DFT results

Ag15InAl16Se24S8 (space group P1), temperature: 300, carriers: electrons, doping: 19 by r2SCAN => electron mobility μe at 300 K along the second-highest-mobility axis (AMSET) 144 cm2/V·s, polar optical phonon (POP) fraction of intrinsic electron scattering at 300 K 95 %, electron POP scattering rate at 300 K (undoped crystal) 47.7 per ps, electron mobility at n = 10¹⁹ cm⁻³ and 300 K (AMSET) 175 cm2/V·s, n-type electrical conductivity from AMSET at a carrier density of 10¹⁹ cm⁻³ and T = 300 K 280 S/cm, peak n-type thermoelectric power factor S²σ at 300 K along the most favorable axis, from AMSET 6.2 μW/(cm K²)
Na2BaCuGaSi3 (space group Pmn21), temperature: 300, carriers: electrons, doping: 19 by r2SCAN => electron mobility μe at 300 K along the second-highest-mobility axis (AMSET) 54 cm2/V·s, polar optical phonon (POP) fraction of intrinsic electron scattering at 300 K 97 %, electron POP scattering rate at 300 K (undoped crystal) 55.5 per ps, electron mobility at n = 10¹⁹ cm⁻³ and 300 K (AMSET) 81 cm2/V·s, n-type electrical conductivity from AMSET at a carrier density of 10¹⁹ cm⁻³ and T = 300 K 129 S/cm, peak n-type thermoelectric power factor S²σ at 300 K along the most favorable axis, from AMSET 103.5 μW/(cm K²)
Na3As (trisodium arsenide) (space group #194), temperature: 300, carriers: electrons, doping: 19 by r2SCAN => electron mobility μe at 300 K along the second-highest-mobility axis (AMSET) 363 cm2/V·s, polar optical phonon (POP) fraction of intrinsic electron scattering at 300 K 100 %, electron POP scattering rate at 300 K (undoped crystal) 42.5 per ps, electron mobility at n = 10¹⁹ cm⁻³ and 300 K (AMSET) 471 cm2/V·s, n-type electrical conductivity from AMSET at a carrier density of 10¹⁹ cm⁻³ and T = 300 K 754 S/cm, peak n-type thermoelectric power factor S²σ at 300 K along the most favorable axis, from AMSET 5.2 μW/(cm K²)